DFT results

Formula  System  Method  Remark  Arrhenius activation energy for reaction from the adsorbed state (400 °C) [eV]  log10 A (s⁻¹), reaction from the adsorbed state, 400 °C  log10 of the rate constant from the adsorbed state in s⁻¹ at 400 °C  log10(k_rev/s⁻¹) at 400 °C  E_A (Arrhenius) for volatile product desorption at 400 °C [eV]  log10 of the attempt frequency for desorption of the volatile product in s⁻¹ at 400 °C
non-crystalline SiO2 with 4.1 surface OH groups per square nanometer  reaction O-H* + MoO2Cl2 → O-MoO2Cl* + HCl at a full inhibitor layer of trimethoxy(propyl)silane (bound by Si(nPr)(OMe)3 + H* → SiC5H13O2* + CH4O; 2.8 per nm²), less one molecule per cell,, surface cell area 1.45 nm², p = 10 Pa  transition-state theory on r2SCAN+rVV10  not checked against measurements; one patch of a glass that a learned potential made; the slab has a lower form; with estimated vibrations  0.85  13.2  6.8  8.1  0.37  15.3